Simulation summary

According to r2SCAN molecular dynamics, the recoil ejection of GeCl3 from the surface of clean Ge(100)-p(2×2) buckled-dimer surface after addition of 9.4 Cl atoms per nm² (T = 0 K, supercell area 1.28 nm², outward normal recoil of the whole GeCl₃ species, with its Ge atom 1.39 Å deeper than the topmost atom and 1 Ge–Ge bond to the surface) (remark: not checked against measurements; may be off, as the trajectory didn't conserve energy well) has an est. post-escape outward K.E. of GeCl₃ (recoil energy 2.729 eV) of 0.07 eV.